Calculated properties

MoNi4 [I4/m], (100) surface, 11.3 Å film | LDA (remark: doubtful: it includes the strain energy of another functional's geometry) | E_surf 3.32 J/m²